Computed values

[DFT (r2SCAN)] Cs7Rb2AuO (Cmcm, no. 63), wavelength: 633, thickness: 10: reflectance difference between polarizations at 633 nm = 20 points, average C_abs/V of a small sphere in water (λ = 400–700 nm) = 14.6 μm² per μm³, average C_abs/V of a small sphere in water (λ = 700–1350 nm) = 42.9 μm² per μm³, mean interband contribution to Im ε between 800 and 2500 nm = 5.1
[hybrid DFT (HSE06)] PdSn3O8 (Cmmm): net magnetization = 0.00 μ_B/atom
[hybrid DFT (HSE06)] Al4SnSb2Se (I-42m, no. 121): theoretical band gap = 1.49 eV
[r²SCAN+rVV10] sulvanite-type Cu3VTe4: average volume per atom = 25.0 Å^3/atom
[DFT (r2SCAN)] Ca3Sc4O8 (C2/m, no. 12): average volume per atom = 12.1 Å^3/atom
[r²SCAN, from the optical spectrum] Ba4SrO4 (I4mm): Drude plasma frequency = 2.28 eV
[r²SCAN, harmonic] BeGa2O4 (I-42d, no. 122): lowest Γ-point optical phonon frequency (r2SCAN, negative if imaginary) = 131 cm^-1, highest q = 0 phonon frequency from the analytic part of the r2SCAN dynamical matrix = 762 cm^-1, minimum r2SCAN phonon frequency at cell-doubling zone-boundary points (negative if imaginary) = 82 cm^-1, largest imaginary phonon frequency (r2SCAN, given as negative, 0 if none) = 0 cm^-1, maximum phonon energy ħω_max (r²SCAN) = 882 cm^-1, centre of gravity of the r²SCAN vibrational density of states = 455 cm^-1
[derived from AMSET without the carriers' screening of phonons (r²SCAN's bands fitted to HSE06's, with spin-orbit coupling), and from the phonons' Boltzmann equation (r²SCAN)] BaSnGeAs2 (P42mc), temperature: 300, bands: hse06, carriers: electrons, doping: 19: ZT at optimal n-type doping (T = 300 K, calculated κ_L) = 0.37